Simulation summary

compound  space group  case  functional  remark  result
AlN  P63mc  As on N's site at the threading edge (a-type) dislocation, Burgers vector 1/3⟨11-20⟩, line along [0001], glide plane (1-100), core structure: 4 ring, one defect per 10.0 Å of line  HSE06 on r2SCAN geometries  not checked against measurements  most stable charge state at the dislocation core with the Fermi level at mid-gap 0.00 e; equilibrium charge state q in the bulk for E$_F$ = E$_{VBM}$ + E$_g$/2 0.00 e; (+2/0) transition level above the bulk valence band maximum for the defect at the dislocation core 1.97 eV; (0/-1) transition level above the bulk valence band maximum for the defect at the dislocation core 3.67 eV; (+2/+1) transition level above the bulk valence band maximum for the defect in bulk material 0.50 eV; (+1/0) transition level above the bulk valence band maximum for the defect in bulk material 1.20 eV
amorphous InGaZnO4 of low density (5.24 g/cm³)  -  O atom (neighbours Ga at 1.81 Å (which has 4 O), Zn at 1.93 Å (4 O), Zn at 1.95 Å (4 O)), defect-free, quenched sample 5, 1 eV broadening, energy scale calibrated to ZnO's measured peak  LAK with a full core hole on r2SCAN geometries  such values missed their lab check; a learned potential made the glass  O K-edge absorption onset at a cross section of 0.25 Mb 532.20 eV; centre of gravity of the oxygen K-edge X-ray absorption spectrum over 528–548 eV 538.82 eV; 1st peak energy in O K-XANES (of 3 peaks) 533.8 eV; O K-edge absorption peak energy (2nd of 3 peaks) 536.4 eV; O K-edge photoabsorption peak location (no. 3 of 3) 538.5 eV